Calculations on spinel ZnIn2O4 (space group Fd-3m) with r2SCAN, harmonic yield a r2SCAN-calculated lowest optical vibrational frequency at Γ (minus sign for imaginary modes) of 80 cm^-1, a r2SCAN maximum zone-center phonon frequency without the nonanalytic correction of 596 cm^-1, a lowest r2SCAN phonon frequency at zone-boundary points q = G/2 (negative if imaginary) of 72 cm^-1, a r²SCAN minimum phonon frequency (negative if imaginary, otherwise set to 0) of 0 cm^-1, an upper limit of the r2SCAN phonon spectrum of 596 cm^-1 and a mean vibrational frequency from the r²SCAN functional of 320 cm^-1.